DFT results

Pb7Bi4Se13 [C2/m] by HSE06 => HSE06 conduction-band complexity factor 1.8, me* (HSE06, lightest direction) 0.09 m0, HSE06 electron effective mass along the heaviest direction 5.23 m0, smallest HSE06-calculated vertical energy difference between the electron band and the next band near the CB edge 0.16 eV, assured Nv*K* for electrons (HSE06) 1.8, assured electron density-of-states effective mass (HSE06) 0.24 m0
2H-WSe2 [P63/mmc] by HSE06 => HSE06 conduction-band complexity factor 5.7, me* (HSE06, lightest direction) 0.48 m0, HSE06 electron effective mass along the heaviest direction 0.49 m0, smallest HSE06-calculated vertical energy difference between the electron band and the next band near the CB edge 0.73 eV, assured Nv*K* for electrons (HSE06) 5.7, assured electron density-of-states effective mass (HSE06) 1.55 m0
tolovkite (IrSbS) [P2_13] by HSE06 => HSE06 conduction-band complexity factor 4.6, me* (HSE06, lightest direction) 1.41 m0, HSE06 electron effective mass along the heaviest direction 1.41 m0, smallest HSE06-calculated vertical energy difference between the electron band and the next band near the CB edge 0.04 eV, assured Nv*K* for electrons (HSE06) 0.2, assured electron density-of-states effective mass (HSE06) 2.22 m0
Bi2O3 [I-43d] by HSE06 => HSE06 conduction-band complexity factor 2.9, me* (HSE06, lightest direction) 4.33 m0, HSE06 electron effective mass along the heaviest direction 4.33 m0, smallest HSE06-calculated vertical energy difference between the electron band and the next band near the CB edge 0.01 eV, assured Nv*K* for electrons (HSE06) 2.9, assured electron density-of-states effective mass (HSE06) 8.87 m0
HgGa2Si6Se2 [R-3m] by HSE06 => HSE06 conduction-band complexity factor 8.7, me* (HSE06, lightest direction) 0.24 m0, HSE06 electron effective mass along the heaviest direction 4.66 m0, smallest HSE06-calculated vertical energy difference between the electron band and the next band near the CB edge 0.25 eV, assured Nv*K* for electrons (HSE06) 8.7, assured electron density-of-states effective mass (HSE06) 1.46 m0
Ga4SbAs3 [P-43m] by HSE06 => HSE06 conduction-band complexity factor 0.9, me* (HSE06, lightest direction) 0.07 m0, HSE06 electron effective mass along the heaviest direction 0.07 m0, smallest HSE06-calculated vertical energy difference between the electron band and the next band near the CB edge 1 eV, assured Nv*K* for electrons (HSE06) 0.9, assured electron density-of-states effective mass (HSE06) 0.06 m0
ordered In0.5Ga0.5S [P6_3mc] by HSE06 => HSE06 conduction-band complexity factor 1, me* (HSE06, lightest direction) 0.20 m0, HSE06 electron effective mass along the heaviest direction 0.24 m0, smallest HSE06-calculated vertical energy difference between the electron band and the next band near the CB edge 0.51 eV, assured Nv*K* for electrons (HSE06) 1, assured electron density-of-states effective mass (HSE06) 0.21 m0
chalcopyrite CdSiAs2 [I-42d] by HSE06 => HSE06 conduction-band complexity factor 0.9, me* (HSE06, lightest direction) 0.08 m0, HSE06 electron effective mass along the heaviest direction 0.10 m0, smallest HSE06-calculated vertical energy difference between the electron band and the next band near the CB edge 0.22 eV, assured Nv*K* for electrons (HSE06) 0.9, assured electron density-of-states effective mass (HSE06) 0.09 m0
HgS [Pnma] by HSE06 => HSE06 conduction-band complexity factor 5.6, me* (HSE06, lightest direction) 0.26 m0, HSE06 electron effective mass along the heaviest direction 1.11 m0, smallest HSE06-calculated vertical energy difference between the electron band and the next band near the CB edge 0.00 eV, assured Nv*K* for electrons (HSE06) 5.6, assured electron density-of-states effective mass (HSE06) 1.19 m0
ZnGa3ON3 [R3m] by HSE06 => HSE06 conduction-band complexity factor 1, me* (HSE06, lightest direction) 0.20 m0, HSE06 electron effective mass along the heaviest direction 0.22 m0, smallest HSE06-calculated vertical energy difference between the electron band and the next band near the CB edge 2.28 eV, assured Nv*K* for electrons (HSE06) 1, assured electron density-of-states effective mass (HSE06) 0.21 m0
LuCuZn2Te4 [R3m] by HSE06 => HSE06 conduction-band complexity factor 4.6, me* (HSE06, lightest direction) 0.26 m0, HSE06 electron effective mass along the heaviest direction 0.38 m0, smallest HSE06-calculated vertical energy difference between the electron band and the next band near the CB edge 0.76 eV, assured Nv*K* for electrons (HSE06) 4.6, assured electron density-of-states effective mass (HSE06) 0.81 m0
GaSiS [R-3m] by HSE06 => HSE06 conduction-band complexity factor 1, me* (HSE06, lightest direction) 0.21 m0, HSE06 electron effective mass along the heaviest direction 0.28 m0, smallest HSE06-calculated vertical energy difference between the electron band and the next band near the CB edge 0.47 eV, assured Nv*K* for electrons (HSE06) 0.9, assured electron density-of-states effective mass (HSE06) 0.22 m0